r2SCAN meta-GGA gives NaBaAgSnSe₄ (space group I4̄) an electron effective mass of 0.26 m_e.

r2SCAN+rVV10 gives Sn3S2Se4 (space group P-3m1) (+4.5% biaxial strain in the (0001) plane, other dimensions held) a calculated direct band gap of 0.836 eV.

DFT-LDA predicts that ordered Rb₀.₅K₁.₅N₂F (space group Cm) (at p = 15 GPa) has a density of states N(E) averaged over approximately EF ± 0.2 eV of 0.303 states/eV per atom.

BLYP gives LaScS₃ (space group Cmcm) a formation energy per atom of -2.14 eV/atom.

DFT (PBEsol) gives VCrNi₈ (space group P4/m) a bulk modulus B of 246 GPa.

DFT (PBEsol) predicts that NaIn2I3 (space group Immm) has a static relative permittivity of 17.3.

PET-OMat-S (machine-learned potential) gives Mg3ZrAu4 (space group Im-3m) (remark: without LO-TO splitting) a top zone-centre optical mode of 226 1/cm.

DFT-LDA gives HfReSn₂S₈ (space group C2/m) a formation energy per atom of -0.81 eV/atom.